## In5GaTe3Se3, two-dimensional (2D) nanosheet
PBEsol results
electron affinity: 4.07 eV

## Li12Cl9I2Br (C2/m)
PBE results
Br–neighbour distance averaged over the 6 closest atoms: 2.723 angstrom
I–neighbour distance averaged over the 6 closest atoms: 2.866 angstrom